{"compound": "BN", "space_group": "F-43m", "system": "interstitial Zr (Zr_i) diffusion, zinc-blende, +4 charge state", "method": "hybrid DFT (HSE06)", "remark": "In r2SCAN a form with the displaced host atom further from the guest, or the host further rearranged, lies up to 0.6 eV below the lowest compact form", "migration barrier for 3D percolation [eV]": 3.87}
{"compound": "SiC", "space_group": "P6_3mc", "system": "interstitial vanadium diffusion, 4H, neutral, unpaired electrons: 1", "method": "hybrid DFT (HSE06)", "remark": "The lowest form's or the saddle's largest moves, in the smaller cell and then in HSE06, add up to over 0.8 Å, so HSE06's value is less sure", "Em in the (0 0 1) plane [eV]": 3.07}
{"compound": "In2O3", "system": "C migration by the interstitial mechanism, bixbyite, charge +4", "method": "CCSD(T) embedded in RPA+", "remark": "this method missed its lab check", "migration energy Em for 3D transport [eV]": 1.81}
{"compound": "Ga2O3", "system": "Ag migration by the interstitial mechanism, β-phase, charge +1", "method": "hybrid DFT (HSE06)", "remark": "this method missed its lab check", "E_mig for diffusion along [0 1 0] [eV]": 0.08}
{"compound": "HfO2", "space_group": "Pca2_1", "system": "interstitial Al (Al_i) diffusion, polar orthorhombic, +1 charge state", "method": "hybrid DFT (HSE06)", "migration barrier height along [0 0 1] [eV]": 2.30}
{"compound": "GaN", "space_group": "P6_3mc", "system": "vacancy-assisted diffusion of substitutional Ca on Ga sites, wurtzite, -4 charge state", "method": "hybrid DFT (HSE06)", "remark": "The guest and the vacancy have formal charges of one sign, so they may repel, and be kept together only by the definition", "Em in the (0 0 1) plane [eV]": 2.31, "energy of the highest saddle point for an impurity jump [eV]": 0.65}
{"compound": "Al2O3", "space_group": "C2/m", "system": "interstitial Ag (Ag_i) diffusion, θ-phase, +1 charge state", "method": "DFT (r2SCAN)", "remark": "The lowest form's or the saddle's largest moves, in the smaller cell and then in HSE06, add up to over 0.8 Å, so HSE06's value is less sure", "migration barrier height along [0 1 0] [eV]": 0.20, "upper-bound migration energy Em parallel to the (2 0 1) plane [eV]": 2.77, "upper bound on the 3D migration barrier [eV]": 2.81}
{"compound": "WSe2", "system": "Si migration by the interstitial mechanism, bulk 2H, charge 0", "method": "RPA+ on HSE06's orbitals", "remark": "The program warned of gap_may_close; this method missed its lab check", "Em in the (0 0 1) plane [eV]": 0.96}
{"compound": "AlAs", "system": "Be migration by the interstitial mechanism, zinc-blende, charge +2", "method": "RPA+ on r2SCAN's orbitals", "migration energy Em for 3D transport [eV]": 1.01}
{"compound": "SnO", "space_group": "P4/nmm", "system": "Al migration by the interstitial mechanism, tetragonal, charge +1", "method": "DFT (r2SCAN)", "remark": "r2SCAN's barrier changed by +0.39 eV from the smaller supercell to the larger, so it may not be converged in the cell's size", "Em in the (0 0 1) plane [eV]": 1.90}
{"compound": "GaAs", "system": "interstitial Na (Na_i) diffusion, zinc-blende, +1 charge state", "method": "RPA+ on r2SCAN's orbitals", "migration energy Em for 3D transport [eV]": 1.01}
{"compound": "Ge", "system": "interstitial Be (Be_i) diffusion, diamond-cubic, +2 charge state", "method": "RPA+ on HSE06's orbitals", "remark": "The program warned of gap_may_close", "migration energy Em for 3D transport [eV]": 0.11}
{"compound": "ZrSiO4", "system": "interstitial Ti (Ti_i) diffusion, zircon-type, +2 charge state, unpaired electrons: 2", "method": "CCSD(T) embedded in RPA+", "remark": "this method missed its lab check", "E_mig for diffusion along [0 0 1] [eV]": 0.32}
{"compound": "ZnTe", "system": "vacancy-assisted diffusion of substitutional Cd on Zn sites, zinc-blende, -2 charge state", "method": "DFT (r2SCAN)", "remark": "this method missed its lab check", "migration energy Em for 3D transport [eV]": 1.39}
{"compound": "wurtzite ZnSe", "space_group": "P6_3mc", "system": "interstitial Se (Se_i) diffusion, path: the easiest", "method": "HSE06 on a learned potential's paths", "migration barrier Em [eV]": 0.37}
{"compound": "TiO2", "system": "Ti diffusion via vacancies, rutile, -4 charge state", "method": "RPA+ on r2SCAN's orbitals", "remark": "not checked against measurements", "E_mig for a single NN jump of 2.95 Å [eV]": 1.76}
{"compound": "ZnO", "system": "interstitial Mo (Mo_i) diffusion, wurtzite, +3 charge state, unpaired electrons: 3", "method": "hybrid DFT (HSE06)", "remark": "In r2SCAN a form with the displaced host atom further from the guest, or the host further rearranged, lies up to 0.2 eV below the lowest compact form; this method missed its lab check", "Em in the (0 0 1) plane [eV]": 1.13}
{"compound": "ZnS", "space_group": "F-43m", "system": "La migration by the interstitial mechanism, zinc-blende, charge +3", "method": "hybrid DFT (HSE06)", "migration barrier for 3D percolation [eV]": 0.91}
{"compound": "LaAlO3", "space_group": "R-3c", "system": "interstitial Fe (Fe_i) diffusion, rhombohedral, neutral", "method": "hybrid DFT (HSE06)", "remark": "At the highest saddle the closed shell isn't the lowest electronic state; If the spin changes on the way, to 2 unpaired electrons, the barrier in r2SCAN could be as low as 1.96 eV; If the spin changes on the way, to 2 unpaired electrons, the barrier in HSE06 could be as low as 1.80 eV", "migration barrier for 3D percolation [eV]": 2.37}
{"compound": "InP", "system": "B migration by the interstitial mechanism, zinc-blende, charge +3", "method": "DFT (r2SCAN)", "remark": "The lowest form's or the saddle's largest moves, in the smaller cell and then in HSE06, add up to over 0.8 Å, so HSE06's value is less sure", "migration energy Em for 3D transport [eV]": 1.16}
{"compound": "ZnIn2SnO6", "space_group": "R3", "system": "O migration by the vacancy mechanism, charge: -2, path: the easiest", "method": "r2SCAN on a learned potential's paths", "migration barrier Em [eV]": 1.05}
{"compound": "CdTe", "system": "vacancy-assisted diffusion of substitutional Al on Cd sites, zinc-blende, -1 charge state", "method": "hybrid DFT (HSE06)", "remark": "this method missed its lab check", "migration energy Em for 3D transport [eV]": 1.77}
{"compound": "LiMnFeF6", "space_group": "P321", "system": "Li diffusion via vacancies, ion charge: 1, path: the easiest", "method": "HSE06 on a learned potential's paths", "migration barrier Em [eV]": 0.46}
{"compound": "Si", "system": "Ga migration by the vacancy mechanism, diamond-cubic, on Si's site, paired with a vacancy of Si, charge -1, unpaired electrons: 2", "method": "DFT (r2SCAN)", "remark": "this method missed its lab check", "migration energy Em for 3D transport [eV]": 1.19}
{"compound": "GaP", "system": "interstitial Ru (Ru_i) diffusion, zinc-blende, neutral, unpaired electrons: 2", "method": "hybrid DFT (HSE06)", "migration energy Em for 3D transport [eV]": 0.91}
{"compound": "GeO2", "space_group": "P3_121", "system": "interstitial La (La_i) diffusion, α-quartz, +3 charge state", "method": "hybrid DFT (HSE06)", "migration barrier height along [0 0 1] [eV]": 0.50}
{"compound": "Sc2O3", "system": "Fe migration by the interstitial mechanism, bixbyite, charge +1, unpaired electrons: 3", "method": "RPA+ on r2SCAN's orbitals", "remark": "this method missed its lab check", "migration energy Em for 3D transport [eV]": 1.29}
{"compound": "LiF", "system": "Li migration by the vacancy mechanism, rock-salt, charge -1", "method": "RPA+ on r2SCAN's orbitals", "E_mig for a single NN jump of 2.82 Å [eV]": 0.68}
{"compound": "WS2", "system": "interstitial Co (Co_i) diffusion, bulk 2H, neutral, unpaired electrons: 1", "method": "CCSD(T) embedded in RPA+", "remark": "The program warned of gap_may_close; It changes RPA+ by unusually much, and no larger region or basis confirmed that; The program warned of embedding_open_shell_cut, embedding_orbital_count_uncertain and gap_may_close; this method missed its lab check", "Em in the (0 0 1) plane [eV]": 1.23}
{"compound": "HfZrO4", "space_group": "Pc", "system": "La migration by the interstitial mechanism, ordered ferroelectric, charge +3", "method": "DFT (r2SCAN)", "remark": "r2SCAN's barrier changed by -0.43 eV from the smaller supercell to the larger, so it may not be converged in the cell's size; In r2SCAN a form with the displaced host atom further from the guest, or the host further rearranged, lies up to 0.4 eV below the lowest compact form; The r2SCAN search in 96 sites also met a path whose top is at only about 2.9 eV; The lowest form's or the saddle's largest moves, in the smaller cell and then in HSE06, add up to over 0.8 Å, so HSE06's value is less sure", "migration barrier height along [0 0 1] [eV]": 3.22, "upper-bound migration energy Em parallel to the (0 1 0) plane [eV]": 3.41, "upper bound on the 3D migration barrier [eV]": 4.47}
{"compound": "C", "system": "interstitial K (K_i) diffusion, diamond-cubic, +1 charge state", "method": "RPA+ on r2SCAN's orbitals", "remark": "The program warned of close_contact", "migration energy Em for 3D transport [eV]": 2.44}
{"compound": "SnO2", "system": "interstitial Ni (Ni_i) diffusion, rutile, +2 charge state, unpaired electrons: 2", "method": "hybrid DFT (HSE06)", "remark": "By the program's test, r2SCAN's top is a crossing of two electronic states, and not a smooth saddle; this method missed its lab check", "E_mig for diffusion along [0 0 1] [eV]": 0.80}